DFT results

crystal, case, functional, remark, recoil energy threshold [eV], ratio of threshold recoil energy to frozen-atom removal energy
"initially bare α-Al2O3(0001), then modified (O replaced by 2 F: 0.7 per nm²)", "recoil ejection of AlF from the surface, kick along the outward normal to the group AlF as a whole, which has 2 Al-O and 1 Al-F bonds to the surface and whose Al lies 1.63 Å below the highest atom, 1.37 nm² cell at 0 K", r2SCAN molecular dynamics, not checked against measurements; the threshold for a recoil of one of its atoms alone could be quite different, 14.9, 1.39
dimerized Si(100) (2×1) precovered with one H per dimer atom and loaded with an additional 5.1 HF per nm², "recoil ejection of SiF3 from the surface, outward momentum normal to the surface imparted to the entire SiF3 moiety, attached via 1 Si–Si bond with its Si lying 1.48 Å beneath the topmost atom, 1.18 nm² simulation cell, 0 K", r2SCAN molecular dynamics, this method missed its lab check on differences between elements' cohesive energies; the threshold for a recoil of one of its atoms alone could be quite different, 5.25, 1.62
initially adsorbate-free Cu(111) slab with N added at an areal density of 1.5 nm⁻², "recoil ejection of N from the surface, N recoil perpendicular to and away from the surface, outermost site, 3 N–Cu surface bonds, cell area 0.66 nm², 0 K", r2SCAN molecular dynamics, this method missed its lab check on differences between elements' cohesive energies, 3.69, 1.04